Simulation summary

compound	case	theory	remark	Si 2p binding energy shift from the defect-free crystal in the initial-state approximation, for one atom 4.4 Å from the defect centre (lower value of 2 site types at this distance) [eV]	Si 2p BE shift vs. defect-free bulk in the initial-state approximation (single atom 4.4 Å from the defect centre, higher-valued of 2 environments at this distance) [eV]	Si 2p initial-state CLS (binding-energy scale, perfect-crystal reference) of one atom at a distance of 4.5 Å from the defect centre [eV]	Si 2p initial-state CLS (binding-energy scale, perfect-crystal reference) of one atom at a distance of 4.8 Å from the defect centre [eV]	Si 2p initial-state CLS (binding-energy scale, perfect-crystal reference) of one atom at a distance of 4.9 Å from the defect centre [eV]
Si	complex of a substitutional Pt atom and a substitutional S atom (Pt_Si–S_Si), net charge -2 e	r²SCAN	such values missed their lab check; one k-point can split like atoms by about 0.3 eV; the frozen core may make Si's shifts 10 to 20% too large	-0.66	-0.50	-0.53	-0.70	-0.70